DFT results

Calculations on the step running along the [010] direction on the (100) facet of Ni in No. 225 (vicinal model: unreconstructed (701), single-height steps, terrace width = 12.1 Å) with DFT (PBEsol) (remark: the same calculation in r2SCAN+rVV10 missed its lab check) yield a step energy per repeat unit along the edge of 401 meV and an E_step per unit length of 115.8 meV/Å.

Calculations on the [11-2]-oriented open step edge on the (111) face of CoSi2 (cubic fluorite, unreconstructed, terrace termination: full Si-Co-Si layer, step height: one layer, vicinal plane: (597), terrace width: 13.2 Å, edge: second lowest in PBEsol energy at midpoint μ, least coordinated edge atom: Si (CN 5), edge composition: stoichiometric) with DFT (PBEsol) (remark: the same calculation in r2SCAN+rVV10 missed its lab check) yield a step energy per repeat unit along the edge of 1821 meV and an E_step per unit length of 279.8 meV/Å.